Calculated properties

| Formula | Space group | System | Theory | Remark | Result |
|---|---|---|---|---|---|
| IrPTe | Pmn21 | - | DFT (PBEsol) | - | formation energy per atom -0.50 eV atom⁻¹ |
| Bi3AsS3 | P2_1/m, #11 | V_As^{×} defect, cell size N_atoms = 28 | r2SCAN meta-GGA | - | average outward displacement of the defect's nearest neighbors 0.007 Å; largest displacement of a host atom 0.817 Å |
| BaSbAs2 | C2/m, #12 | H_i^{×} defect, cell size N_atoms = 32 | PBEsol+D3(BJ) | - | electronic density of states near the Fermi level (within about 0.4 eV) 0.264 states/eV per atom |
| RaPo3 | P4/mbm, #127 | Sb_Po defect (6-fold site), 1 in every 24 substituted | HSE06 hybrid DFT | doubtful: it includes the strain energy of another functional's geometry | substitution energy 1.18 eV |
| Ba2CdBi2 | Cmc2_1, #36 | - | DFT (PBEsol) | - | softest optical mode frequency at q = 0 (negative if unstable) 38.84 cm^-1 |
| ScZnCrO4 | Imma, #74 | - | PBEsol+SOC | - | maximum site-projected spin moment 2.688 μ_B; maximum magnitude of the site-projected orbital moment 0.034 μ_B |
| MgS | F-43m | - | DFT-LDA | - | computed energy band gap 3.19 eV |
| MgZrAg | P4/nmm, #129 | (100) surface plane, 11.5 Å thick film | optB88-vdW | doubtful: it includes the strain energy of another functional's geometry | surface energy per unit area 1.51 J m⁻² |
| Ca4Mg | I4/m | (110) surface, 6.8 Å film | HISS | - | computed energy band gap 0.00 eV |
| Cu2CdSnS4 | Fmm2, #42 | - | vdW-DF | - | effective mass of electrons 0.09 m0 |
| BiAl2BO6 | C2, #5 | - | SevenNet-0 (machine-learned potential) | - | Voigt–Reuss–Hill shear modulus 37.37 GPa; E_VRH 97.39 GPa; highest Γ-point phonon frequency of the simulation cell 931.7 cm^-1; Hill-averaged Poisson ratio 0.303; polycrystalline P-wave velocity 5.130 km s⁻¹; S-wave velocity of the polycrystalline material 2.726 km s⁻¹ |
| Nb2Pt9Al | P4/mmm, #123 | V_Pt^{×} defect (site 1 of 4), cell size N_atoms = 24 | r2SCAN meta-GGA | - | average outward displacement of the defect's nearest neighbors -0.020 Å; largest displacement of a host atom 0.042 Å |
| Hf3ZrRh4Cu4Zn4 | I222, #23 | - | r2SCAN meta-GGA | - | electronic density of states near the Fermi level (within about 0.4 eV) 0.487 states/eV per atom; alloy formation enthalpy from the I-4m2 parent compounds HfRhCuZn and ZrRhCuZn 0.173 meV atom⁻¹ |
| Pb3Sn2S4Se | I4mm | (100) surface, 4.2 Å film | optB88-vdW | - | computed direct gap E_g,dir 1.564 eV |
| ScAuAg | I4mm, #107 | (110) surface plane, 5.0 Å thick film | r2SCAN+SOC | doubtful: it includes the strain energy of another functional's geometry | surface energy per unit area 1.18 J m⁻² |
| CdGeTeO6 | P312 | (11-20) surface, 10.1 Å film | r2SCAN meta-GGA | - | surface energy per unit area 1.47 J m⁻² |
| BaGe7P12 | R-3, #148 | Sb_Ge defect (6-fold site), 1 in every 14 substituted | HSE06 hybrid DFT | - | substitution energy 0.88 eV |
| Y2ScAlN4 | C2/m, #12 | - | r2SCAN meta-GGA | - | a 10.75 Å; b-axis length 3.251 Å; c 5.694 Å |
| Fe10CoPd | C2/m | - | EAM (force field) | - | bulk modulus B_0 177 GPa |
| CuTa2O6 | P-1 | (001) surface, 5.9 Å film | r2SCAN+D3(BJ)-ATM | not the ground state | net spin moment 0.11 μ_B/atom |
| FePt5 | C2/m, #12 | Ni_Pt defect (site 2 of 3), 1 in every 40 substituted | r2SCAN meta-GGA | doubtful | electronic density of states near the Fermi level (within about 0.4 eV) 0.864 states/eV per atom; spin polarization near the Fermi level -2.83 %; total spin magnetic moment of the cell 1.516 μ_B; maximum site-projected spin moment 3.504 μ_B |
| ScCo4Al8 | Immm | Pb substituting for Al (next to 5 Al, 4 Co and 1 Sc), 1 in 16 | DFT (PBEsol) | doubtful: it relaxed to a cell whose proportions differ from the given one's by over 8% | electronic density of states near the Fermi level (within about 0.4 eV) 0.694 states/eV per atom |
| Ti3TaMo8 | Immm, #71 | (001) surface plane, 9.5 Å thick film | SG4 | - | surface energy per unit area 3.98 J m⁻² |
| LaFeAl4 | Pmma, #51 | (001) surface plane, 20.7 Å thick film | HSE06 hybrid DFT | - | vacuum work function 3.12 eV |